Computed values

Cs2SiH6 (Fm-3m, #225), -1% uniaxial strain parallel to [001] by DFT-HSE06 (remark: doubtful: two programs disagree under PBEsol) -> mh* (harmonic average over directions) 1.937 m0
Sc2Ge2O5 (P-3m1, #164) by RPA@r²SCAN -> formation enthalpy -2.22 eV per atom